DFT results

Within r2SCAN with HSE06 band edges, an oxygen vacancy defect (Vac_O) in YCuOSe (P4/nmm) (remark: further charges may be stable) is found to have a transition level above valence band (+2/+1) of 0.96 eV, a transition level below conduction band (+2/+1) of 1.47 eV, a transition level above valence band (+1/0) of 1.71 eV and a transition level below conduction band (+1/0) of 0.72 eV.
calcium titanate-type magnesium aluminate(100) (outermost layer MgAl2O4, subsurface MgAl2O4, from the bulk band edges) was studied in HSE06, where its electron affinity equals 0.22 eV.
Lanthanum on the copper site (La_Cu) in LaCuTeS (P2_1/c) (growth conditions giving the lowest defect formation energy) was studied in r2SCAN with HSE06 band edges (remark: further charges may be stable), where its formation energy with Fermi level at valence band top (charge +2) equals 2.10 eV, its formation energy with Fermi level at valence band top (charge +1) equals 3.12 eV and its formation energy with Fermi level at valence band top (charge 0) equals 4.17 eV.
The random-alloy phase of ScCoxPt1−xSi (x = 0.75) (Pnma) was studied in r2SCAN, where its mixing energy equals 7.8 meV/atom, its interaction parameter equals 0.125 eV per shared site, its net spin moment equals 0.00 μB/atom, its density equals 6.10 g/cm³ and its volume above Vegard's law equals 0.4 %.